Compound & Symmetry & Functional & Remark & E_mix (ref. BaZnBO3F and BaMgBO3F, both P-6) [meV/atom] \\
\hline
Ba3MgZn2B3O9F3 & R3, No. 146 & r2SCAN0 & doubtful: it includes the strain energy of another functional's geometry & -1.649 \\
Ba3Mg2ZnB3O9F3 & R3, No. 146 & LDA+U & - & 1.240 \\